Computed values

Within r²SCAN, a neutral missing scandium atom in ScIr₂NiB (space group P4/mmm, #123) (30-atom simulation cell) (remark: doubtful: the average over energy may be far from the value at the Fermi level itself, and can even change the other way) is found to have a DOS near EF (about ±0.4 eV) of 0.540 states/eV per atom.